{"formula": "ZrNa₂S₃", "sg": "No. 11", "xc": "rev-vdW-DF2", "remark": "the crystal is unstable", "energy change ΔE on giving off solid S [eV atom⁻¹]": 2.22}
{"formula": "perovskite barium zirconium sulfide", "sg": "No. 62", "xc": "r2SCAN+rVV10", "energy change ΔE on giving off solid S [eV atom⁻¹]": 2.06, "first-step mass loss due to S release [%]": 3.3}